Computed values

compound	system	method	remark	result
a single Ru adatom on one layer of pseudomorphic Cu on Pt(111)	-	RPBE	not checked against measurements; the adatom is metastable, as it's lower once it enters or rearranges the surface; it's partly embedded in the top layer; functionals disagree on its spin; the added element's arrangement is assumed	hopping diffusion barrier in the easiest direction 0.067 eV; barrier for exchange with a surface atom 0.039 eV
the gas-phase dissociative electron attachment e⁻ + SeCl(NHtBu) → Se(NHtBu) + Cl⁻	-	ωB97M-V//ωB97X-D3(BJ)	not checked against measurements	thermochemical threshold energy at 0 K -1.04 eV
a bilayer of GaSe-type Ga2SSe (Se-Ga-Ga-S from the bottom) on GaS in AbbA CaaC stacking	sites lettered from the bottom, anions in capitals, strained to a common lattice	LDA	not checked against measurements	energy relative to AbbA BccB stacking -3.47 meV per unit cell; interlayer spacing between the facing atomic planes 3.074 Å; electrostatic potential step (vacuum above minus below) -169.3 mV; interlayer shear mode of rigid layers 16.0 cm-1; interlayer breathing mode of rigid layers 27.8 cm-1
4H polytype of SiC (P6₃mc) in which antimony occupies 0.781% of the carbon sites (3.8×10²⁰ dopants per cm³)	periodic supercell, dopant charge state q = 0, h site next to 4 Si, undoped r2SCAN cell parameters, site point group 3m, SOC not included	r2SCAN	not checked against measurements; another form is close in energy, and other methods may prefer it; one dopant per cell can't show mixed charge states	number of free electrons per dopant 1
Be_Ta substitutional defect in amorphous Ta39Al14N47	averaged over the different sites	PBEsol on r2SCAN geometries	not checked against measurements; a learned potential made the glass; only 2 sites gave a value; sites were chosen for an easy hop of the host's atom	barrier to hop into a neighbouring Ta vacancy 0.32 eV
N replacing Si near the interface of SiO2 on Si(001)	depth 1.4 Å in Si (interface 2), site coordinated by 4 Si	HSE06	one site in one model; this method missed its lab check	isotropic Si-29 hyperfine coupling of the atom with the most spin (charge state 0) -253.9 MHz
bare Ru(0001)	band of the C-H stretch of CH bonded to two C and two Ru (2 modes per cell) at the reacting site after the step RuCp2 → C10H9Ru* + H* (RuCp2 dissociates at a C-H bond of a ring), 1.0 nm² cell	rev-vdW-DF2	not checked against measurements; the product may have lower forms	infrared intensity (per cell, field normal to the surface) 0.3 km/mol
an extra Rh atom in amorphous La2O3	charge +1, Fermi level at mid-gap, mean over cells' lowest sites	r2SCAN+rVV10 on r2SCAN geometries	not checked against measurements; a learned potential made the glass; the glass settled further in some cells	solution energy (against bulk Rh) 0.87 eV; solution energy (against a free Rh atom) -4.92 eV
hydroxylated α-Al2O3(0001), with 15.3 bridging OH per nm²	band of the umbrella of CH3 bonded to C (one mode per cell) at the reacting site after the step O-SiMe3* + ZnEt2 → O-ZnEt* + SiMe3Et (earlier: SiMe3(NMe2) binds at O-H and loses NMe2 as HNMe2), 1.4 nm² cell	rev-vdW-DF2	such values missed their lab check in r2SCAN+rVV10; the product may have lower forms	harmonic wavenumber 1346 cm-1
clean rutile TiO2(110)	ordered monolayer of the alcohol C12H26O (R-OH → RO* + H*, R = dodecyl, H* on a surface anion)	rev-vdW-DF2	this kind of calculation missed its lab check; sensitive to the slab's thickness; at one density or more, not every molecule is bonded to the surface; at one density or more, protons moved, so the layer isn't quite the equation's product	packing density with the lowest energy per molecule (out of 2.61, 3.49 and 5.23) 3.49 molecules/nm²
bare TiN(100)	one impact of a neutral 5 eV O atom, incident along the normal, aimed at a point 0.1 Å from the highest Ti atom, on a line that passes 0.10 Å from Ti 0.2 Å below the top and 0.10 Å from N 2.2 Å below the top, slab at 0 K, depths below the host's highest atom, negative above it	r2SCAN molecular dynamics	the total energy wasn't well conserved; one trajectory, not a mean	gain in potential energy (at 1.1 fs) -0.34 eV; gain in potential energy (at 8.7 fs) -1.62 eV; gain in potential energy (at 15.4 fs) -4.40 eV; gain in potential energy (at 22.5 fs) 4.39 eV; gain in potential energy (at 25.3 fs) -2.13 eV; gain in potential energy (at 33.6 fs) -1.55 eV
Br-covered Si(001)-2×1	neutral N atom on Si's site, 2.36 nm² cell	RPBE//r2SCAN+rVV10	r2SCAN+rVV10 missed its lab check; includes a rearrangement of the surface; other bonds change too; the dopant has lost some of that site's bonds	segregation energy from the ninth atomic layer to the top atomic layer (negative if favourable) -0.63 eV